AgMgZn$_{4}$ [P$\bar{6}$, no. 174] / RPA@r2SCAN (remark: doubtful: the cell and its end members may not have kept one structure) / ΔH$_{mix}$ relative to AgZn$_{5}$ (P$\bar{6}$2m) and AgMg$_{5}$ (P$\bar{6}$2m): -17.36 meV/atom
AgMg$_{3}$Zn$_{2}$ [Amm2, no. 38] / MS2 (remark: doubtful: it includes the strain energy of another functional's geometry) / ΔH$_{mix}$ relative to AgZn$_{5}$ (P$\bar{6}$2m) and AgMg$_{5}$ (P$\bar{6}$2m): -24.61 meV/atom
AgMg4Zn [Cmmm] / DFT-LDA (remark: doubtful: the cell and its end members may not have kept one structure) / ΔH$_{mix}$ relative to AgZn$_{5}$ (P$\bar{6}$2m) and AgMg$_{5}$ (P$\bar{6}$2m): -16.04 meV/atom